{"compound": "AlB2-type hafnium diboride", "method": "PW91", "mean density of states in a window of roughly ±0.2 eV centred on EF [states/eV per atom]": 0.096}
{"compound": "AlGeIn", "space_group": "P63/mmc, #194", "method": "PBE", "remark": "doubtful: it relaxed to a cell whose proportions differ from the given one's by over 8%", "mean density of states in a window of roughly ±0.2 eV centred on EF [states/eV per atom]": 0.417}
{"compound": "CuIrNiRu", "space_group": "P4mm, #99", "system": "keeping the RuIrCuAl lattice", "method": "PBEsol", "mean density of states in a window of roughly ±0.2 eV centred on EF [states/eV per atom]": 1.224, "avg. Fermi velocity vF [10⁵ m/s]": 2.501, "direction-averaged Drude plasma frequency [eV]": 4.638, "Drude plasma frequency for light polarized in the basal plane [eV]": 5.046, "intraband plasma frequency ωp (E ∥ c) [eV]": 3.689, "(ρλ)_avg over directions [10⁻¹⁶ Ω m²]": 7.534}
{"compound": "Al6TaTi", "space_group": "Cmmm, #65", "system": "under biaxial strain of +3% in the (001) plane, other dimensions fixed", "method": "PBE", "mean density of states in a window of roughly ±0.2 eV centred on EF [states/eV per atom]": 0.294}